DFT results

Crystal; Symmetry; Method; Result
tetragonal Ca3MgSn12; No. 123; DFT (r2SCAN); "interband contribution to ε_2 at 3 eV 7.4; interband contribution to ε_2 at 5 eV 4.3"
tetragonal Y2Al2Sn; No. 127; DFT (r2SCAN); "interband contribution to ε_2 at 3 eV 15; interband contribution to ε_2 at 5 eV 7.4"
tetragonal MnCoSb; No. 129; DFT (r2SCAN); "interband contribution to ε_2 at 3 eV 14; interband contribution to ε_2 at 5 eV 9.3"
BaNi2Zn3; Cmcm; DFT (r2SCAN); "interband contribution to ε_2 at 3 eV 10; interband contribution to ε_2 at 5 eV 5.8"
tetragonal Sr2MgAg3Bi4; No. 115; r2SCAN+rVV10; "interband contribution to ε_2 at 3 eV 16; interband contribution to ε_2 at 5 eV 6.2"
tetragonal NiCu2Zn; No. 119; DFT (r2SCAN); "interband contribution to ε_2 at 0.5 eV 36; interband contribution to ε_2 at 0.75 eV 26; interband contribution to ε_2 at 1 eV 23; interband contribution to ε_2 at 1.25 eV 21; interband contribution to ε_2 at 1.5 eV 19; interband contribution to ε_2 at 2 eV 23"
tetragonal SrPd2InSi; No. 129; DFT (r2SCAN); "interband contribution to ε_2 at 0.5 eV 76; interband contribution to ε_2 at 0.75 eV 46; interband contribution to ε_2 at 1 eV 31; interband contribution to ε_2 at 1.25 eV 21; interband contribution to ε_2 at 1.5 eV 19; interband contribution to ε_2 at 2 eV 8.8"
cubic Ta3RuAl2C; No. 227; DFT (r2SCAN); "interband contribution to ε_2 at 0.5 eV 99; interband contribution to ε_2 at 0.75 eV 61; interband contribution to ε_2 at 1 eV 26; interband contribution to ε_2 at 1.25 eV 28; interband contribution to ε_2 at 1.5 eV 21; interband contribution to ε_2 at 2 eV 23"